Calculated properties

r2SCAN+rVV10 with HSE06 band edges predicts that monolayer GeSe on IrTe2 (remark: this method failed a lab check: a barrier's change between two contacts, against spectra) has an Ec − EF at the interface of 1.513 eV and an EF − Ev at the interface of 0.357 eV.

r2SCAN+rVV10 with HSE06 band edges predicts that monolayer WSi2N4 contacted by V(110) (remark: this method failed a lab check: a barrier's change between two contacts, against spectra) has an Ec − EF at the interface of 0.47 eV and an EF − Ev at the interface of 2.224 eV.

r2SCAN+rVV10 with HSE06 band edges gives a LaH2(111)/BeSiN2(010) stack (remark: this method failed a lab check: a barrier's change between two metals on one substrate) an Ec − EF at the interface of 3.00 eV and an EF − Ev at the interface of 3.50 eV.

r2SCAN+rVV10 with HSE06 band edges predicts that I4/mmm In(001) on Fm-3m GeTe(100) (remark: this method failed a lab check: a barrier's change between two metals on one substrate) has an Ec − EF at the interface of 0.28 eV and an EF − Ev at the interface of 0.00 eV.

r2SCAN+rVV10 with HSE06 band edges gives P63/mmc Zr2InN(0001) on Pa-3 ZnSe2(110) (remark: this method failed a lab check: a barrier's change between two metals on one substrate) an Ec − EF at the interface of 0.60 eV and an EF − Ev at the interface of 1.05 eV.

r2SCAN+rVV10 with HSE06 band edges gives CuZn(110) on wurtzite-type ZnO(11−20) an Ec − EF at the interface of 0.30 eV.

r2SCAN+rVV10 with HSE06 band edges gives Pt(111) on Al-terminated γ-LiAlO2-type LiAlO2(101) an Ec − EF at the interface of 3.68 eV.

r2SCAN with HSE06 band edges predicts that the interface between CaAl2 and InAlP2(001) (remark: this method failed its lab check) has an Ec − EF at the interface of 0.73 eV and an EF − Ev at the interface of 1.50 eV.

r2SCAN+rVV10 with HSE06 band edges gives Pm-3m MgAg(110) on Pnma YScO3(001) (remark: this method failed a lab check: a barrier's change between two metals on one substrate) an Ec − EF at the interface of 2.50 eV and an EF − Ev at the interface of 3.81 eV.

r2SCAN+rVV10 with HSE06 band edges gives a HoHg(110)/ErNiSb(110) stack (remark: this method failed a lab check: a barrier's change between two metals on one substrate; 4f levels left out) an Ec − EF at the interface of 0.13 eV and an EF − Ev at the interface of 0.27 eV.

r2SCAN+rVV10 with HSE06 band edges predicts that a HoTe(100)/Ho2O2Se(01-11) stack (remark: this method failed a lab check: a barrier's change between two metals on one substrate; 4f levels left out) has an Ec − EF at the interface of 0.87 eV and an EF − Ev at the interface of 2.09 eV.

r2SCAN+rVV10 with HSE06 band edges predicts that a CoSi2(111)/Cu3NbSe4(110) stack (remark: this method failed a lab check: a barrier's change between two metals on one substrate) has an Ec − EF at the interface of 0.83 eV and an EF − Ev at the interface of 1.32 eV.